First-principles data

Crystal & Space group & Case & Method & Remark & Result \\
\hline
(100) Al$_{2}$GeSnSr$_{3}$ surface & Imm2 & t$_{film}$ = 8.7 Å & DFT (r2SCAN) & doubtful & near-Fermi-level density of states (DOS, window half-width ≈ 0.2 eV) 0.346 states/eV per atom \\
GeMn$_{2}$ & P6$_{3}$/mmc & substitutional arsenic impurity at the manganese site (11-fold site), site fraction 1/24 & DFT (PBEsol) & - & near-Fermi-level density of states (DOS, window half-width ≈ 0.4 eV) 0.931 states/eV per atom; DOS spin polarization near E$_{F}$ -14.83 %; largest single-site spin moment (m$_{max}$) 2.195 Bohr magnetons \\